According to r2SCAN+U, NaMnCrF6 (space group P321) has a largest phonon frequency in the Brillouin zone of 601 cm-1, a highest long-wavelength LO phonon frequency ωLO of 601 cm-1, an average phonon frequency ⟨ω⟩ of 281 cm-1, a Debye temperature from the first moment of the phonon density of states of 540 K, a maximum phonon gap of 30 cm-1 and a zero-point vibrational energy (ZPVE) of 52.3 meV/atom.
At the r2SCAN+SOC level, holes in ordered Cd0.5Zn0.5Se0.5S0.5 (space group #156) shows a Seebeck coefficient at 300 K and a carrier concentration of 1e+18 cm⁻³ of 473 μV/K, a Seebeck coefficient at 300 K and a carrier concentration of 1e+19 cm⁻³ of 285 μV/K, a Seebeck coefficient at 300 K and a carrier concentration of 1e+20 cm⁻³ of 144 μV/K and a Seebeck coefficient at 300 K and a carrier concentration of 1e+21 cm⁻³ of 53 μV/K.
According to r2SCAN, IrInO4 (space group #13) (calculated at 600 K) has a lattice heat conductivity of 6.2 W/m-K, a lattice contribution to thermal conductivity in the isotopically pure limit of 6.2 W/m-K, a lattice thermal conductivity at a crystallite size of 100 nm of 4.5 W/m-K, a thermal diffusivity of the lattice of 1.9 mm²/s, a heat capacity at constant volume (Cv) of 3.26 MJ/(m³ K) and an anharmonic phonon linewidth as a percentage of phonon frequency (weighted by heat capacity) of 2.6.
At the r2SCAN+SOC level, electrons in ordered Cd0.5Zn0.5Te (space group #160) shows a Seebeck coefficient at 300 K and a carrier concentration of 1e+18 cm⁻³ of -211 μV/K, a Seebeck coefficient at 300 K and a carrier concentration of 1e+19 cm⁻³ of -71 μV/K and a Seebeck coefficient at 300 K and a carrier concentration of 1e+20 cm⁻³ of -23 μV/K.